MgGa2Se4 in P-42m, no. 111 by MS2 → effective mass of electrons 0.18 m_0
LiCuGa2Se4 in I-42m by AM05 → effective mass of electrons 0.12 m_0
HgZn2SeTe2 in Imm2 by r2SCAN meta-GGA → effective mass of electrons 0.07 m_0
In2ZnZrN4 in Pm, no. 6 by DFT (PBEsol) → effective mass of electrons 0.18 m_0
CaAl2Te4 in Cccm, no. 66 by DFT (PBEsol) → effective mass of electrons 0.28 m_0
Fr2Mn2Br5Cl in Amm2, no. 38 by r2SCAN+rVV10 (remark: not the ground state) → effective mass of electrons 1.43 m_0
Sn2PtS6 in P-31m, no. 162 by r2SCAN meta-GGA → effective mass of electrons 0.70 m_0
Zr2Ru3Sn in P-3m1, no. 164 by r2SCAN meta-GGA (remark: doubtful: the gap is so narrow that the bands may be inverted) → effective mass of electrons 0.26 m_0
RbKZn2P2 in P-3m1, no. 164 by vdW-DF3-opt2 → effective mass of electrons 0.12 m_0
AgGaTeS in I212121, no. 24 by DFT-LDA → effective mass of electrons 0.07 m_0
BeZnSeTe in P3m1 by DFT-LDA → effective mass of electrons 0.15 m_0
CsRbZnS in F-43m, no. 216 by r2SCAN meta-GGA → effective mass of electrons 0.38 m_0